BeGeAsP [I212121], n-type conduction / HSE06+SOC / highest power factor over relaxation time (with a coefficient of at least 100 microvolt per K, 300 K) 5.7 ×10¹⁰ W/(m K² s) / highest power factor over relaxation time (with a coefficient of at least 100 microvolt per K, 600 K) 26 ×10¹⁰ W/(m K² s)
LiY(CN2)2 [Pbcn], n-type conduction / HSE06+SOC / Seebeck coefficient at 900 K (doping 1e+18 per cm³) -799 μV/K / Seebeck coefficient at 900 K (doping 1e+19 per cm³) -601 μV/K / Seebeck coefficient at 900 K (doping 1e+20 per cm³) -403 μV/K / Seebeck coefficient at 900 K (doping 1e+21 per cm³) -209 μV/K
AgGaGeSe4 [I-4], n-type conduction / r2SCAN+SOC / Seebeck coefficient at 300 K (doping 1e+18 per cm³) -309 μV/K / Seebeck coefficient at 300 K (doping 1e+19 per cm³) -136 μV/K / Seebeck coefficient at 300 K (doping 1e+20 per cm³) -76 μV/K / Seebeck coefficient at 300 K (doping 1e+21 per cm³) -49 μV/K
Ba2NdCu2NbO8 [P4/mmm] / r2SCAN / formation energy -2.6 eV per atom